## cadmium mercury zinc telluride Cd3HgZnTe5 in Cm, No. 8
DFT-PBEsol results
a: 15.00 Å
lattice parameter b: 4.528 Å
c: 11.10 Å

## MnCoNi2 intermetallic in Pmmm, No. 47
SevenNet-0 (machine-learned potential) results
remark: not the ground state
bulk elastic modulus: 131 GPa

## platinum digermanide (PtGe2) in Pnnm, No. 58
DFT-PBEsol results
electronic density of states near the Fermi level (within about 0.4 eV): 0.361 states/eV per atom

## CuZn intermetallic in R-3m, No. 166, (10-10) slab, 3.8 Å slab
DFT-PBEsol results
remark: doubtful
electronic density of states near the Fermi level (within about 0.2 eV): 0.407 states/eV per atom

## STeW in R3m, No. 160
DFT-HSE06 results
calculated direct band gap: 2.142 eV

## WC-type niobium mononitride in P-6m2, No. 187, (11-20) slab, 14.8 Å slab
DFT (LDA) results
work function φ: 3.92 eV
experimental value: NbN (phase not stated): work function = 3.92 eV

## In5GaN6 in P31m, (10-10) surface, 5.2 Å film
DFT-PBEsol results
surface formation energy: 1.55 J/m2

## Fe3Co4 intermetallic in I4mm, No. 107, Pd_Co defect (site 3 of 4), 5% Pd doping
DFT-PBEsol results
electronic density of states near the Fermi level (within about 0.4 eV): 0.941 states/eV per atom
DOS spin polarization near E_F: -57.51 %
net magnetic moment of the simulation cell (spin only): 71.87 Bohr magnetons
maximum local spin moment: 2.652 Bohr magnetons